Calculated properties

crystal, functional, remark, result
adsorbed Co monomer on O-modified Ru(0001) (¼ ML O), transition-state theory on r²SCAN+rVV10, "not checked against measurements; functionals disagree on its spin; the slab's magnetism may be an artefact; the added element's arrangement is assumed; only a scale, as the barrier is under 3 kT", k_hop per path along the easiest direction (T = 400 °C) 2e+11 s⁻¹
single platinum adatom on molybdenum (110) subjected to 3% in-plane biaxial compression, transition-state theory on r²SCAN+rVV10, not checked against measurements, k_hop per path along the easiest direction (T = 25 °C) 86 s⁻¹; k_hop per path along the easiest direction (T = 100 °C) 9400 s⁻¹; k_hop per path along the easiest direction (T = 250 °C) 2e+06 s⁻¹; k_hop per path along the easiest direction (T = 400 °C) 3.8e+07 s⁻¹
single aluminum adatom on gold (111) subjected to 1.5% in-plane biaxial compression, transition-state theory on r²SCAN+rVV10, not checked against measurements, k_hop per path along the easiest direction (T = 25 °C) 5.1e+10 s⁻¹; k_hop per path along the easiest direction (T = 100 °C) 1.2e+11 s⁻¹
single Sb adatom on uncoated MgO(100), transition-state theory on PBEsol, "the same calculation in r2SCAN+rVV10 missed its lab check on barriers; assumes that the spin changes freely along the path; the prefactor is assumed, and may be tenfold off", k_hop per path along the easiest direction (T = 25 °C) 7100 s⁻¹; k_hop per path along the easiest direction (T = 100 °C) 560000 s⁻¹; k_hop per path along the easiest direction (T = 250 °C) 8.7e+07 s⁻¹; k_hop per path along the easiest direction (T = 400 °C) 1.5e+09 s⁻¹
single Al adatom on bare rutile TiO2(110), transition-state theory on PBEsol with r²SCAN+rVV10's prefactor, "the same calculation in r2SCAN+rVV10 missed its lab check on barriers; the adatom is metastable, as it's lower once it enters or rearranges the surface; depends on the slab's thickness", k_hop per path along the easiest direction (T = 25 °C) 240 s⁻¹; k_hop per path along the easiest direction (T = 100 °C) 51000 s⁻¹; k_hop per path along the easiest direction (T = 250 °C) 2.4e+07 s⁻¹; k_hop per path along the easiest direction (T = 400 °C) 7.1e+08 s⁻¹
Au/Ag(110) (single adatom), transition-state theory on r²SCAN+rVV10, this method missed its lab check on barriers, k_hop per path along the easiest direction (T = 25 °C) 610000 s⁻¹; k_hop per path along the easiest direction (T = 100 °C) 1.2e+07 s⁻¹; k_hop per path along the easiest direction (T = 250 °C) 3.4e+08 s⁻¹; k_hop per path along the easiest direction (T = 400 °C) 2.2e+09 s⁻¹
single Pb adatom supported on a MoSe2 monolayer sheet, transition-state theory on r²SCAN+rVV10, "this method missed its lab check on barriers; the prefactor is assumed, and may be tenfold off", k_hop per path along the easiest direction (T = 25 °C) 1e+10 s⁻¹; k_hop per path along the easiest direction (T = 100 °C) 4.7e+10 s⁻¹; k_hop per path along the easiest direction (T = 250 °C) 2.9e+11 s⁻¹
isolated Pt adatom on Co(0001) under 3% biaxial tensile strain, transition-state theory on r²SCAN+rVV10 with RPBE's prefactor, "not checked against measurements; only a scale, as the barrier is under 3 kT", k_hop per path along the easiest direction (T = 100 °C) 8.9e+10 s⁻¹; k_hop per path along the easiest direction (T = 250 °C) 2.1e+11 s⁻¹; k_hop per path along the easiest direction (T = 400 °C) 3.3e+11 s⁻¹